DFT results

Task: estimate the PBEsol result for PtLiSi (space group F-43m).
Answer: lowest optical phonon at the zone centre (negative if imaginary) 263.7 cm⁻¹

Task: estimate the PBE result for monoclinic AsGa5NP3 (space group Cm).
Answer: density of states within about 0.2 eV of the Fermi level 0.009 states/eV per atom

Task: estimate the PBEsol result for TiNbN2 (space group R-3m).
Answer: volume 9.9 Å³/atom

Q: What does PET-MAD-S 1.6 (machine-learned potential) give for tetragonal ordered AlAs0.5Sb0.5 (space group P4/mmm) (on the lattice of Al2PSb)?
A: The bulk modulus is 89 GPa.